Compound & Space group & Method & Remark & Electron band mass [m0] \\
\hline
SrGeO$_{2}$ & Pmmn & r²SCAN & doubtful & 1.10 \\
CdBeGe$_{2}$P$_{4}$ & I$\bar{4}$ & TASK & doubtful & 0.28 \\
BiTaO$_{5}$ & P4/n & r²SCAN & - & 0.49 \\
CdThNAs & R$\bar{3}$m & TASK & - & 0.42 \\
SnHfGe$_{2}$O$_{8}$ & Cmmm & r²SCAN & - & 0.30 \\
Ga$_{4}$Sc$_{2}$Ca$_{4}$O$_{13}$ & I$\bar{4}$2m & r²SCAN & - & 0.47 \\
AlB2N2P & I-4m2 & WC & - & 0.35 \\
PtAgKF$_{6}$ & P312 & PBEsol & doubtful & 5.11 \\
Sn$_{3}$ZrS$_{7}$Se & R3m & r²SCAN & - & 0.44 \\
HfBa$_{2}$Se$_{4}$ & I4/mmm & r²SCAN & doubtful & 0.24 \\
BiMg$_{4}$AsN$_{6}$ & Cm & LAK & - & 0.32 \\
InPSSe$_{3}$ & P1 & r²SCAN & - & 0.89 \\